When monoclinic Cu3ZrSi2 (C2/m, monoclinic) is calculated with DFT-r2SCAN, the average volume per atom is 14.0 Å³ per atom. We ran r2SCAN+rVV10 on Sr2Pd4AuBi3 (P-4m2) and found that its reflectance at a wavelength of 450 nm is 41 %, its reflectance at a wavelength of 550 nm is 52 %, its reflectance at a wavelength of 633 nm is 53 % and its reflectance at a wavelength of 650 nm is 53 %. We ran r2SCAN+rVV10 on monoclinic Ag2GeTe3 (Cc, monoclinic) and found that its occupied Te 5s band center relative to the valence band maximum is -11.44 eV, its Te 5p orbital occupancy per atom is 4.4 and its occupied Te 5p band center relative to the valence band maximum is -2.91 eV. We ran DFT-r2SCAN on cubic Cr4GaNiSe8 (F-43m, cubic) and found that its ⟨μ_spin(Ni)⟩ including induced moments is 1.06 μ_B and its ⟨μ_spin(Cr)⟩ including induced moments is 2.99 μ_B.